compound  space group  theory  computed minimum direct band gap with spin-orbit coupling [eV]
rhombohedral Ca2AuN (calcium gold nitride)  #166  DFT (r2SCAN)  0.82
orthorhombic BaCaHgSb2 (barium calcium mercury antimonide)  #36  r²SCAN+rVV10  0.25
CsLi2LaI6  R-3  r²SCAN+rVV10  3.23
monoclinic Na2SbB3O8  #14  DFT (r2SCAN)  4.66
orthorhombic NaTlPtO4 (sodium thallium platinum oxide)  #74  DFT (r2SCAN)  1.39
orthorhombic intermetallic BaMg2Bi2  #70  r²SCAN+rVV10  0.11
In2Sn2Te5  C2/m  r²SCAN+rVV10  0.14
K4InI5  R-3m  r²SCAN+rVV10  2.99
orthorhombic RbYbI3 (rubidium ytterbium iodide)  #62  r²SCAN+rVV10  0.36
monoclinic TlZnSnCl5 (thallium zinc tin chloride)  #15  r²SCAN+rVV10  3.14
orthorhombic LiRaP (lithium radium phosphide)  #62  r²SCAN+rVV10  1.42
triclinic RbVO8I2  #2  DFT (r2SCAN)  3.11